* OH-terminated α-cristobalite SiO2(101) bearing 4.9 single Si–OH groups per square nanometer, C atom (bonded to 3 H and C; one of 4 alike) of intact adsorbed Ti(OEt)4, surface coverage 0.61 nm⁻²: r2SCAN+rVV10 carbon–hydrogen bond length 1.09 Å, C-C bond distance 1.51 Å, z − z(top heavy atom of the adsorbate-free surface) 1.6 Å